According to G0W0@ωB97X-D3(BJ)//ωB97X-D3(BJ), gaseous Ti(NH2)(NMe2)2 (name: amidobis(dimethylamido)titanium) (remark: not checked against measurements) has an EB of occupied level 1 (numbered from the HOMO, degenerate levels grouped) of 6.3 eV, an EB of occupied level 2 (numbered from the HOMO, degenerate levels grouped) of 8.2 eV, an EB of occupied level 3 (numbered from the HOMO, degenerate levels grouped) of 8.4 eV, an EB of occupied level 4 (numbered from the HOMO, degenerate levels grouped) of 9.2 eV, an EB of occupied level 5 (numbered from the HOMO, degenerate levels grouped) of 11.0 eV and an EB of occupied level 6 (numbered from the HOMO, degenerate levels grouped) of 11.1 eV.
At the G0W0@ωB97X-D3(BJ)//ωB97X-D3(BJ) level, gaseous GeEt4 (name: tetraethylgermane) shows an EB of occupied level 1 (numbered from the HOMO, degenerate levels grouped) of 9.7 eV, an EB of occupied level 2 (numbered from the HOMO, degenerate levels grouped) of 12.1 eV, an EB of occupied level 3 (numbered from the HOMO, degenerate levels grouped) of 12.5 eV, an EB of occupied level 4 (numbered from the HOMO, degenerate levels grouped) of 12.7 eV, an EB of occupied level 5 (numbered from the HOMO, degenerate levels grouped) of 13.1 eV and an EB of occupied level 6 (numbered from the HOMO, degenerate levels grouped) of 13.5 eV.
At the G0W0@ωB97X-D3(BJ)//ωB97X-D3(BJ) level, gaseous In(SH) (name: (sulfanyl)indium) shows an EB of occupied level 1 (numbered from the HOMO, degenerate levels grouped) of 8.5 eV.
According to G0W0@ωB97X-D3(BJ)//ωB97X-D3(BJ), gaseous HNiPr2 (name: diisopropylamine) has an EB of occupied level 1 (numbered from the HOMO, degenerate levels grouped) of 8.7 eV, an EB of occupied level 2 (numbered from the HOMO, degenerate levels grouped) of 11.7 eV, an EB of occupied level 3 (numbered from the HOMO, degenerate levels grouped) of 11.8 eV, an EB of occupied level 4 (numbered from the HOMO, degenerate levels grouped) of 12.1 eV, an EB of occupied level 5 (numbered from the HOMO, degenerate levels grouped) of 12.6 eV and an EB of occupied level 6 (numbered from the HOMO, degenerate levels grouped) of 13.3 eV.
According to G0W0@ωB97X-D3(BJ)//ωB97X-D3(BJ), gaseous VCl3(NiPr2) (name: trichloro(diisopropylamido)vanadium) (remark: not checked against measurements) has an EB of occupied level 1 (numbered from the HOMO, degenerate levels grouped) of 9.0 eV, an EB of occupied level 2 (numbered from the HOMO, degenerate levels grouped) of 9.5 eV, an EB of occupied level 3 (numbered from the HOMO, degenerate levels grouped) of 9.8 eV, an EB of occupied level 4 (numbered from the HOMO, degenerate levels grouped) of 10.9 eV, an EB of occupied level 5 (numbered from the HOMO, degenerate levels grouped) of 11.2 eV and an EB of occupied level 6 (numbered from the HOMO, degenerate levels grouped) of 11.6 eV.
At the G0W0@ωB97X-D3(BJ)//ωB97X-D3(BJ) level, gaseous HfCp2Me2 (name: bis(cyclopentadienyl)dimethylhafnium) (remark: not checked against measurements) shows an EB of occupied level 1 (numbered from the HOMO, degenerate levels grouped) of 8.6 eV, an EB of occupied level 2 (numbered from the HOMO, degenerate levels grouped) of 8.8 eV, an EB of occupied level 3 (numbered from the HOMO, degenerate levels grouped) of 9.1 eV, an EB of occupied level 4 (numbered from the HOMO, degenerate levels grouped) of 9.5 eV, an EB of occupied level 5 (numbered from the HOMO, degenerate levels grouped) of 12.7 eV and an EB of occupied level 6 (numbered from the HOMO, degenerate levels grouped) of 13.0 eV.
According to G0W0@ωB97X-D3(BJ)//ωB97X-D3(BJ), gaseous Hf(NEtMe)2 (name: bis(ethylmethylamido)hafnium) (remark: not checked against measurements) has an EB of occupied level 1 (numbered from the HOMO, degenerate levels grouped) of 6.0 eV, an EB of occupied level 2 (numbered from the HOMO, degenerate levels grouped) of 8.3 eV, an EB of occupied level 3 (numbered from the HOMO, degenerate levels grouped) of 8.7 eV, an EB of occupied level 4 (numbered from the HOMO, degenerate levels grouped) of 10.9 eV, an EB of occupied level 5 (numbered from the HOMO, degenerate levels grouped) of 11.4 eV and an EB of occupied level 6 (numbered from the HOMO, degenerate levels grouped) of 12.3 eV.
At the G0W0@ωB97X-D3(BJ)//ωB97X-D3(BJ) level, gaseous c-C4H2F6 (name: 1,1,2,2,3,3-hexafluorocyclobutane) shows an EB of occupied level 1 (numbered from the HOMO, degenerate levels grouped) of 12.3 eV, an EB of occupied level 2 (numbered from the HOMO, degenerate levels grouped) of 13.4 eV, an EB of occupied level 3 (numbered from the HOMO, degenerate levels grouped) of 14.2 eV, an EB of occupied level 4 (numbered from the HOMO, degenerate levels grouped) of 15.3 eV, an EB of occupied level 5 (numbered from the HOMO, degenerate levels grouped) of 15.6 eV and an EB of occupied level 6 (numbered from the HOMO, degenerate levels grouped) of 16.3 eV.
According to G0W0@ωB97X-D3(BJ)//ωB97X-D3(BJ), gaseous tBu-dad (name: 1,4-di-tert-butyl-1,4-diazabutadiene) has an EB of occupied level 1 (numbered from the HOMO, degenerate levels grouped) of 9.4 eV, an EB of occupied level 2 (numbered from the HOMO, degenerate levels grouped) of 9.6 eV, an EB of occupied level 3 (numbered from the HOMO, degenerate levels grouped) of 10.0 eV, an EB of occupied level 4 (numbered from the HOMO, degenerate levels grouped) of 11.7 eV, an EB of occupied level 5 (numbered from the HOMO, degenerate levels grouped) of 12.2 eV and an EB of occupied level 6 (numbered from the HOMO, degenerate levels grouped) of 12.8 eV.
At the G0W0@ωB97X-D3(BJ)//ωB97X-D3(BJ) level, gaseous RuO2F (name: fluorodioxoruthenium) (remark: not checked against measurements) shows an EB of occupied level 1 (numbered from the HOMO, degenerate levels grouped) of 10.6 eV, an EB of occupied level 2 (numbered from the HOMO, degenerate levels grouped) of 10.9 eV, an EB of occupied level 3 (numbered from the HOMO, degenerate levels grouped) of 11.2 eV, an EB of occupied level 4 (numbered from the HOMO, degenerate levels grouped) of 13.2 eV, an EB of occupied level 5 (numbered from the HOMO, degenerate levels grouped) of 13.8 eV and an EB of occupied level 6 (numbered from the HOMO, degenerate levels grouped) of 14.0 eV.
At the G0W0@ωB97X-D3(BJ)//ωB97X-D3(BJ) level, gaseous (SiMeCl2)2 (name: 1,1,2,2-tetrachloro-1,2-dimethyldisilane) shows an EB of occupied level 1 (numbered from the HOMO, degenerate levels grouped) of 10.1 eV, an EB of occupied level 2 (numbered from the HOMO, degenerate levels grouped) of 11.8 eV, an EB of occupied level 3 (numbered from the HOMO, degenerate levels grouped) of 12.1 eV, an EB of occupied level 4 (numbered from the HOMO, degenerate levels grouped) of 12.5 eV, an EB of occupied level 5 (numbered from the HOMO, degenerate levels grouped) of 13.3 eV and an EB of occupied level 6 (numbered from the HOMO, degenerate levels grouped) of 13.7 eV.
At the G0W0@ωB97X-D3(BJ)//ωB97X-D3(BJ) level, gaseous Mo(NtBu)2F2 (name: bis(tert-butylimido)difluoromolybdenum) (remark: not checked against measurements) shows an EB of occupied level 1 (numbered from the HOMO, degenerate levels grouped) of 9.2 eV, an EB of occupied level 2 (numbered from the HOMO, degenerate levels grouped) of 9.8 eV, an EB of occupied level 3 (numbered from the HOMO, degenerate levels grouped) of 10.5 eV, an EB of occupied level 4 (numbered from the HOMO, degenerate levels grouped) of 10.7 eV, an EB of occupied level 5 (numbered from the HOMO, degenerate levels grouped) of 12.2 eV and an EB of occupied level 6 (numbered from the HOMO, degenerate levels grouped) of 12.6 eV.